First-principles data

We ran r2SCAN+rVV10 on the (110) surface of tetragonal thallium monosulfide [I4/mcm] (terminated by a half layer of Tl over S, from the bulk band edges) and found that its ionization energy is 4.51 eV.
When a missing S atom in Mg₂SeS [P3m1] (growth conditions most conducive to defect formation) is calculated with r2SCAN with HSE06 band edges, the formation energy with Fermi level in mid gap is 1.04 eV.
We ran r²SCAN on a single aluminum impurity atom in Hf₄ScN₅ [I4/m] (remark: it replaces Hf; with a chemical potential of -2.08 eV for the replaced atom) and found that its heat of solution from its element is 0.07 eV.
We ran HSE06 on a N-on-Se substitution in InMg₂LiSe₄ [Pmn2₁] (2a site at (0, 0.83, 0.12)) and found that its transition level above valence band (0/-1) is 0.99 eV and its transition level below conduction band (0/-1) is 2.12 eV.